Crystal	Space group	Theory	Theoretical band gap with SOC [eV]
ordered Ta0.25Nb0.75Cr2	#156	r2SCAN	0.00